DFT results

r²SCAN+rVV10 predicts that tetragonal TaSiAs in P4/nmm has a mass density of 9.85 g cm⁻³, a formation energy ΔEcp relative to the most competing phases of -51 meV atom⁻¹, a cohesive energy of the solid of 5.95 eV atom⁻¹ and a Fermi-level density of states of 0.24 per eV per atom.